formula  space group  system  method  remark  result
GeSiO4  C2  +3% biaxial strain in the (010) plane, other dimensions held  MACE-MPA-0 (machine-learned potential)  -  energy relative to the unstrained structure 8.383 meV per atom; direction-averaged in-plane stress σ_ip (positive for tension) 2.746 GPa
chalcopyrite ZnSiAs2  I-42d  -1% isotropic strain within the (001) plane  DFT-PBEsol  -  energy relative to the unstrained structure 1.638 meV per atom; direction-averaged in-plane stress σ_ip (positive for tension) -1.192 GPa
Sn2Ge3  R-3m  +0.8% isotropic strain within the (0001) plane  GFN1-xTB (tight binding)  -  energy relative to the unstrained structure 1.081 meV per atom; direction-averaged in-plane stress σ_ip (positive for tension) 0.848 GPa
chalcopyrite CuAlSe2  -  +3% biaxial strain in (001), no Poisson relaxation  DFT-PBEsol  -  energy relative to the unstrained structure 17.18 meV per atom; direction-averaged in-plane stress σ_ip (positive for tension) 4.098 GPa
AgCuAl2  Pmm2  under uniaxial strain of +4.5% in the [001] direction, other dimensions fixed  EAM (force field)  doubtful: it relaxed to a cell whose proportions differ from the given one's by over 8%  energy relative to the unstrained structure 16.13 meV per atom; uniaxial stress (+ tensile, − compressive) 6.694 GPa
Si2GeO6  C222  -1.2% biaxial strain in the (100) plane  rigid-ion Morse (force field)  -  energy relative to the unstrained structure 2.568 meV per atom; direction-averaged in-plane stress σ_ip (positive for tension) -2.287 GPa
Sb4S3Te3  C2/m  -1% isotropic strain within the (001) plane  MACE-MPA-0+D3(BJ) (machine-learned potential)  -  energy relative to the unstrained structure 0.769 meV per atom; direction-averaged in-plane stress σ_ip (positive for tension) -0.441 GPa
rutile GeO2  P42/mnm  -1% uniaxial strain along [100]  MACE-MPA-0 (machine-learned potential)  -  energy relative to the unstrained structure 0.598 meV per atom; uniaxial stress (+ tensile, − compressive) -1.971 GPa